Computed values

At the r²SCAN level, Y2CuZn16 (R3m) shows a lightness in the CIE L*a*b* color space of 80, an a* of 2, a CIE 1976 b* coordinate of -6 and a chroma in the CIE L*a*b* colour space of 7.

At the r²SCAN level, Ni3Cu (Pmm2) shows a shortest Cu–Cu bond length of 2.46 Å and a shortest Ni–Ni bond length of 2.46 Å.

At the r²SCAN level, ordered ZrGa0.75Al0.25 (Pmm2) shows an absorption cross section per particle volume (C_abs/V) for a small sphere immersed in water, 400 to 700 nm of 16 μm²/μm³ and an absorption cross section per particle volume (C_abs/V) for a small sphere immersed in water, 700 to 1350 nm of 7.1 μm²/μm³.

At the r²SCAN+rVV10 level, Cu3Te12Y7 (P1) shows an occupied Te 5p band center relative to the valence band maximum of -2.57 eV.